Compound; Method; Remark; Calculated gap without tail states [eV]
Ge10Si7Sb10Se73 glass (at.%); HSE06; a learned potential made the glass; 2.20
Ga5Ge6As27Te39.7S22.3 glass (at.%); HSE06; a learned potential made the glass; 1.48
amorphous As27Sb12Ge6Te55; HSE06; a learned potential made the glass; 1.26
As27Te59.9Se13.1 glass (at.%); HSE06; a learned potential made the glass; 1.45
As24Te48.6Se27.4 glass (at.%); r²SCAN+D3; a learned potential made the glass; 1.10
amorphous As41Te39.5Se19.5; HSE06; a learned potential made the glass; 1.53
Ge18Te82 glass (at.%); HSE06; a learned potential made the glass; 1.23
As18Te67.2Se14.8 glass (at.%); r²SCAN+D3; a learned potential made the glass; 0.95
amorphous Ge31Sb25Se34.8Te9.2; HSE06; a learned potential made the glass; 1.46
amorphous As24Sb23Si11.5Te41.5; HSE06; a learned potential made the glass; 1.33
Si8As45Te47 glass (at.%); HSE06; a learned potential made the glass; 1.43
Ge27Si20Te53 glass (at.%); HSE06; a learned potential made the glass; 1.44
Ge18Si14Te55.8Se12.2 glass (at.%); HSE06; a learned potential made the glass; 1.55
Si10As24Sb12Te42.7Se11.3 glass (at.%); HSE06; a learned potential made the glass; 1.63
Ge26Te59.9Se14.1 glass (at.%); HSE06; a learned potential made the glass; 1.36
Ga5Ge40Te34.1Se20.9 glass (at.%); HSE06; a learned potential made the glass; 1.43
Ge40Si7Sb10Se43 glass (at.%); HSE06; a learned potential made the glass; 1.69
S75Ge25 glass; HSE06; a learned potential made the glass; 3.12
amorphous Sb19Te81; HSE06; a learned potential made the glass; 1.03
Ge22Te25.7S52.3 glass (at.%); HSE06; a learned potential made the glass; 2.13
Ge18As31Te7.1S43.9 glass (at.%); HSE06; a learned potential made the glass; 2.28
As48Te52 glass (at.%); HSE06; a learned potential made the glass; 1.31
amorphous Sb18Ge17Se65; HSE06; a learned potential made the glass; 2.24
Ge27As33Se40 glass (at.%); HSE06; a learned potential made the glass; 1.88
Ga15Sb25Te60 glass (at.%); HSE06; a learned potential made the glass; 1.42
Ge26Se55.5S18.5 glass (at.%); HSE06; a learned potential made the glass; 2.55
Ga12Si6Te59S23 glass (at.%); HSE06; a learned potential made the glass; 1.44
Ga8Ge30S62 glass (at.%); HSE06; a learned potential made the glass; 2.95
Si11.5As39Te41.1Se8.4 glass (at.%); HSE06; a learned potential made the glass; 1.59
As19Te52.6Se28.4 glass (at.%); r²SCAN+D3; a learned potential made the glass; 1.10
amorphous As31Te56.6Se12.4; HSE06; a learned potential made the glass; 1.40
Ga9Ge38Te19.6Se33.4 glass (at.%); HSE06; a learned potential made the glass; 1.60